Calculated properties

## Ga₂Ge₂O₇ (P2₁/c)
r2SCAN+D3(BJ)-ATM results
remark: doubtful
hole effective mass (harmonic mean over directions): 2.159 m_e

## Sn₂Ge₃SeTe₄ (Imm2)
DFT (r2SCAN) results
a-axis lattice constant: 4.220 Å
cell length b: 6.092 Å
lattice parameter c: 22.69 Å
volumetric mass density: 5.948 g/cc
average nearest-neighbor distance: 2.843 Å
closest atom–atom distance: 2.662 Å

## Ba₂Pt₆GaGe (R3̄m), neutral V_Ba, 30-atom host supercell, chemical potentials taken from the elemental phases
DFT (r2SCAN) results
defect formation enthalpy ΔH_f: 4.2 eV

## Hf2WGa2 (P4/mbm)
SevenNet-l3i5 (machine-learned potential) results
shear modulus (VRH average): 48.37 GPa
Hill-averaged Young's modulus: 132.1 GPa
elastic stiffness coefficient c11: 235.9 GPa
elastic stiffness coefficient c12: 138.3 GPa
elastic stiffness coefficient c13: 139.3 GPa
elastic stiffness coefficient c33: 182.6 GPa

## La3Sb (Pm-3m), Ga substituting for Sb, 1 in 8
DFT (r2SCAN) results
a-axis lattice constant: 4.996 Å
average of the 12 shortest interatomic distances from the doping site: 3.479 Å
relative change in volume per atom: -0.362 %

## CuAu₃InSb (R3m)
hybrid DFT (HSE06) results
calculated energy band gap: 0.0 eV

## IrPd7 (Fm-3m), Li substituting for Ir, 1 in 4
DFT (r2SCAN) results
substitution energy: -1.1 eV

## Cd5SSeTe3 (Cm), (010) surface, 6.7 Å film
hybrid DFT (HSE06) results
calculated minimum direct energy gap: 2.332 eV

## Hg2OCl (C2/c), neutral O vacancy, 32-atom cell, from the pure elements
r2SCAN+D3(BJ) results
defect formation enthalpy ΔH_f: 1.7 eV

## GeS2 (Fdd2), (010) surface, 15.0 Å film
HISS results
ionisation energy: 7.4 eV

## Ni2P2O7 (C2/m), (110) surface, 5.0 Å film
DFT (r2SCAN) results
remark: not the ground state
maximum atom-resolved spin moment: 1.691 μB

## Mg₈YZn₄ (C2/m), neutral V_Y, 52-atom host supercell, chemical potentials taken from the elemental phases
DFT (PBEsol) results
defect formation enthalpy ΔH_f: 2.2 eV

## TiTa₂Mo₃(110) slab (P4/mmm), 9.0 Å thin film
DFT (LDA) results
remark: doubtful: it includes the strain energy of another functional's geometry
surface formation energy: 3.0 J/m2

## BaMg2As2 (I4/mmm), (100) surface, 12.9 Å film
TASK results
calculated minimum direct energy gap: 1.683 eV

## Mg₄Se₃O (Pm3̄m)
ωB97X results
median optical transition energy E_med: 12.10 eV

## ZrSn₂Se₆ (R3̄)
rVV10 results
remark: doubtful: it relaxed to a cell whose proportions differ from the given one's by over 8%
formation energy: -0.6 eV/atom